Simulation summary

Within r²SCAN on r²SCAN+rVV10 geometries, the reaction In-O + H2O → In-OH + H-O of one molecule with one In-O bond in InGaZnO4 glass (at one 2.13 Å bond chosen for a low-lying TS, where the attacked In has 5 O neighbors and the leaving O has 1 Ga and 2 In, at 94° and 120° to the bond) (remark: barely checked against measurements; a learned potential made the glass; probably about 0.2 eV too low, to judge by coupled cluster on molecules; the search is unsure in glasses with a metal; the attacked bond doesn't fully break) is found to have an E_TS (vs. free gas + empty glass) of 0.26 eV.

The reaction Si-H* + BuSH → Si-SBu* + H2 (BuSH = butanethiol) on hydrogen-terminated silicon (110) surface with one H atom on each topmost Si (1.25 nm² supercell) was studied in HSE06-D3(BJ)//r²SCAN+rVV10 (remark: r2SCAN+rVV10 missed its lab check on barriers), where its transition-state energy relative to the adsorbed state equals 1.82 eV and its transition-state energy relative to the separated reactants equals 1.35 eV.